First-principles data

crystal, space group, system, theory, remark, result
CoAl₂O₄ spinel, -, "neutral cobalt vacancy, 28-atom supercell, referenced to the pure elements", r²SCAN+rVV10, doubtful: it includes the strain energy of another functional's geometry, formation energy 4.3 eV
TiNbO₄, #44, "nitrogen atom occupying an oxygen lattice site (next to 2 Nb and 1 Ti), dopant: N, 12.5%", DFT (PBEsol), doubtful, density of states within about 0.4 eV of the Fermi level 0.298 states/eV per atom
Si₃Ge₂Sn, #44, -, PET-MAD-S 1.6 (machine-learned potential), -, elastic Debye temperature 362.9 K
ordered In₀.₅Ga₀.₅Se, #8, "2D form, 1-layer", HSE06@PBE, -, theoretical band gap 2.4 eV
cubic CsCdCl3, Pm-3m, -, PET-MAD-S 1.6 (machine-learned potential), -, bulk modulus 34 GPa
BiInI2Br4, P1, -, rVV10, -, volume 36 Å³ per atom
VSnH, P-6m2, -, MACE-MPA-0 (machine-learned potential), doubtful: it relaxed to a cell whose proportions differ from the given one's by over 8%, volume 13 Å³ per atom
NbW₂MoS₈, #156, "bismuth atom occupying a tungsten lattice site (site 1 of 2), sublattice concentration 1/6", GFN1-xTB (tight binding), -, density of states within about 0.4 eV of the Fermi level 0.327 states/eV per atom
Ga₄BiSb₃, #107, -, DFT (PBE), -, formation energy 0.0 eV per atom
ReFe₃(101̄1), #194, 8.8-Å-thick slab, DFT (PBE), doubtful, density of states within about 0.2 eV of the Fermi level 1.188 states/eV per atom
NbMoS₄, #8, -, PBE+D3(BJ), -, volume 18 Å³ per atom
TiTaCN, R3m, "(11-20) surface, 4.6 Å film", DFT (r2SCAN), -, work function 3.8 eV